Q: What does DFT (LDA) give for the monoclinic ordered Ga0.8Al0.2As (010) surface (#8) (6.0 Å thick layer)?
A: The ionization energy is 5.25 eV.